Compound  System  Method  Remark  Result
isolated neutral Be–Fe diatomic system  for the lowest state found, signed by the polarity of the iron end  scalar-relativistic r²SCAN  -  permanent dipole moment (PDM) at R = 0.8 Å -2.34 D; permanent dipole moment (PDM) at R = 0.9 Å -0.99 D; permanent dipole moment (PDM) at R = 1 Å 0.32 D; permanent dipole moment (PDM) at R = 1.1 Å 1.11 D; permanent dipole moment (PDM) at R = 1.2 Å 0.65 D; permanent dipole moment (PDM) at R = 1.3 Å 1.07 D
splitting of CCCHCC* into CHCC* and C2* on the scandium/silicon-terminated (010) face of ScSi (c the shortest axis, b the longest)  -  optB88-vdW//rev-vdW-DF2  the same calculation in rev-vdW-DF2 missed its lab check  E_TS − E_IS, with the adsorbed reactant as initial state 1.20 eV